Calculated properties

At the DFT-r2SCAN level, a Zn atom (bonded to 4 O and 1 H; to 4 O without the defect; 2.24 Å from the defect) at interstitial H (charge -1; as H on metal; nearest metals Zn at 1.6 Å, Ga at 2.0 Å, Zn at 2.2 Å, Zn at 2.8 Å and Ga at 2.9 Å) in a-InGaZnO4 model prepared by cooling at 3 K/ps (remark: not checked against measurements; a learned potential made the glass; usually not the lowest form at this charge; without the cell's charged background, about 0.2 eV higher per unit of positive charge; with the core hole its sign may differ) shows an initial-state Zn 1s core-level binding energy shift relative to the Zn average in the defect-free film of 0.40 eV and a change in the atom's initial-state Zn 1s binding energy on introducing the defect of 0.04 eV.